DFT results

| Compound | Symmetry | Case | Method | Calculated E_gap [eV] | experiment |
|---|---|---|---|---|---|
| tantalum pentoxide | #12 | ε_[100] = -1.2%, uniaxial | HSE06 hybrid DFT | 4.58 | unstrained Ta2O5 (phase not stated): band gap = 3.9 eV |
| MoF6 | Pnma | +1.5% uniaxial strain along [001] | DFT (PBEsol) | 3.79 | - |
| Cr5Ir | #123 | (001) in-plane biaxial strain of +3%, no out-of-plane cell relaxation | PBEsol+DMFT | 0.00 | - |
| MnIrPt6 | #139 | - | HSE06 hybrid DFT | 0.00 | - |
| kesterite-type Cu2ZnGeTe4 | - | ε_[001] = +0.5%, uniaxial | HSE12 | 0.80 | - |
| LiZrIrSn | F-43m | - | HSE06 hybrid DFT | 2.22 | - |
| CH3Br | #14 | cell parameters taken from CH3Cl | rVV10 | 4.18 | - |
| ZrTa5B6 | #12 | (001) plane strained biaxially by -2% | SG4 | 0.00 | - |
| LuCuP2Se6 | #163 | - | r2SCAN+D3(BJ) | 1.12 | - |
| C22H24S2 | P-1 | at 1.5 GPa | M08-SO | 5.65 | - |
| PS2 | C2/m | - | DFT-LDA | 0.56 | - |
| Ti2Ru7 | Fmmm | +1.5% uniaxial strain along [001] | HSE06 hybrid DFT | 0.00 | - |
| Na2BeGeP2 | #156 | - | MN12-SX | 1.97 | - |
| iron trigallide | #136 | +6.75% shear deformation between [100] and [001] | N12 | 0.30 | - |
| Tl2PdF3Br | #38 | - | HSE06 hybrid DFT | 2.55 | - |
| sodium octafluorotantalate | #15 | (100) plane strained biaxially by +2% | evGW0@r2SCAN | 10.02 | - |
| body-centered cubic sulfur hexafluoride | - | - | DFT-LDA | 6.04 | - |
| TaW2Al | #225 | cell parameters taken from TaW2Cu | PBEsol+SOC | 0.00 | - |
| Zn2In3AlO8 | #166 | - | DFT-LDA | 1.61 | - |
| C5H5Cl3Hf | #11 | under an applied pressure of 1.5 GPa | MVS | 4.40 | - |
| PbSn2HgTe4 | #65 | - | HSE06 hybrid DFT | 0.00 | - |
| In4N2PAs | #25 | under an applied pressure of 4.5 GPa | vdW-DF | 0.00 | - |
| Na2ScTiO4 | P2/m | +2.4% biaxial strain in the (001) plane | HSE06 hybrid DFT | 2.28 | - |
| Ag2CdSnTeS2Se | #8 | ε_[010] = +1.2%, uniaxial | SCAN0 | 1.57 | - |